CdC12N2H10Br2(100) surface (space group #2) (top layer Br, then H, from the bulk band edges) was studied in r²SCAN+rVV10, where its conduction band minimum below the vacuum level equals 4.60 eV.
Within r²SCAN with HSE06 band edges, aluminum substituting for zirconium in B6Ba6O18SrZr (space group #148) (remark: further charges may be stable) is found to have a (0/-) acceptor level above the valence band of 1.50 eV and a (0/-) acceptor level below the conduction band of 4.38 eV.
Zirconium substituting for thulium in AgSe2Tm (space group #19) was studied in HSE06 hybrid DFT (remark: 4f levels left out), where its (+/0) donor level above the valence band equals 1.31 eV, its (+/0) donor level below the conduction band equals 0.75 eV, its (0/-) acceptor level above the valence band equals 1.98 eV and its (0/-) acceptor level below the conduction band equals 0.07 eV.
Magnesium substituting for gallium in GaLu5S9 (space group #2) (in the growth that favours it most) was studied in r²SCAN with HSE06 band edges, where its formation energy E_f of the defect with charge +3 for a Fermi level at the top of the valence band equals 0.47 eV, its formation energy E_f of the defect with charge +2 for a Fermi level at the top of the valence band equals 0.98 eV, its formation energy E_f of the defect with charge +1 for a Fermi level at the top of the valence band equals 1.32 eV, its formation energy E_f of the defect with charge 0 for a Fermi level at the top of the valence band equals 1.44 eV and its formation energy E_f of the defect with charge -1 for a Fermi level at the top of the valence band equals 2.08 eV.
Within r²SCAN with HSE06 band edges, Li vacancy in LiGeBO4 (space group I-4) (remark: further charges may be stable) is found to have a zero-phonon line for electron capture in charge state 0 of 4.89 eV, a reorganisation energy λ for electron capture by a centre of charge 0 of 1.48 eV, an average phonon energy for electron capture in charge state 0 of 87 meV, a HR factor S, lower limit (e⁻ capture, charge state 0) of 17.1, a classical barrier for electron capture by multiphonon emission at a center of charge 0 of 1.96 eV and a peak emission energy E_em for electron capture at charge 0 (if radiative) of 3.41 eV.
Within r2SCAN meta-GGA, Ca2Ge4MnPt3(100) surface (space group #115) (top layer CaPt2Ge2, then CaMnPtGe2) is found to have a vacuum work function of 4.07 eV.
Within r2SCAN meta-GGA, CuPd3Sc4(110) surface (space group #123) (top layer CuPd3Sc4, then CuPd3Sc4) is found to have a vacuum work function of 3.58 eV.
Ag2I4Zn(110) surface (space group #31) (top layer I, then AgI) was studied in r²SCAN+rVV10, where its surface energy per unit area equals 0.20 J/m2.